{"formula": "AgMoO(PO₄)", "sg": "#15", "xc": "r²SCAN+U", "remark": "not an altermagnet", "spin polarisation of a current along its best direction [%]": 0.00, "largest altermagnetic splitting [eV]": 0.00, "mean altermagnetic splitting [eV]": 0.000}